crystal & space group & method & elastic constant C11 [GPa] & elastic constant C12 [GPa] & elastic constant C13 [GPa] & elastic constant C33 [GPa] & elastic constant C44 [GPa] & elastic constant C66 [GPa] \\
\hline
Sr2Ir2InSi & P4mm & r²SCAN & 154 & 44.8 & 25.9 & 50.3 & 28.2 & 65.2 \\